| Formula | Symmetry | Functional | Result |
|---|---|---|---|
| tetragonal Sn₂GaTa₅ | #140 | r²SCAN | plasma frequency 3.06 eV; Fermi velocity v_F (rms) 3.48 ×10⁵ m/s; ρλ 20.3 ×10⁻¹⁶ Ω m²; minimum plasma frequency 2.51 eV; ω_p,max 3.92 eV; ρλ along the most favorable axis 13.5 ×10⁻¹⁶ Ω m² |
| cubic GaAg₆Ca₁₂ | #204 | r²SCAN | Ca 3d contribution to N(E_F) in states per eV per Ca atom 0.64; Ag 4d contribution to N(E_F) in states per eV per Ag atom 0.021; Ga 4s contribution to N(E_F) in states per eV per Ga atom 0.006; Ga 4p contribution to N(E_F) in states per eV per Ga atom 1.03 |
| rhombohedral Sc₈As₃PS₄ | #166 | r²SCAN | unscreened plasma energy of the conduction electrons 4.63 eV; minimum unscreened plasma energy over polarizations 4.58 eV; first (lowest) plasmon energy 18.52 eV; solar-weighted absorptance of an optically thick sample 55 %; visible light transmittance of a 10 nm film 54 %; hyperbolic spectral bandwidth Δ(ħω) 0.00 eV |
| Rb2ClF6 | I4/mmm | r²SCAN | atomic volume 18 Å³/atom |
| Y3IrSn3 | C2/m | r²SCAN | Ir–Sn nearest-neighbor distance 2.65 angstrom; d_NN(Sn–Sn) 2.95 angstrom; Y–Ir nearest-neighbor distance 3.04 angstrom; Y–Sn nearest-neighbor distance 3.04 angstrom |
| Rb2AuTaS4 | Fddd | r²SCAN+rVV10 | calculated band-gap energy 2.1 eV |
| tetragonal InAsS₄ | #82 | r²SCAN+rVV10 | m_h (∥ ab) 1.4 mₑ; m*_h,∥c 0.91 mₑ |
| rhombohedral Ir₂Sr₃O₉ | #167 | r²SCAN | average QTAIM charge of Sr 1.68 e; average QTAIM charge of Ir 2.12 e; average QTAIM charge of O -1.03 e |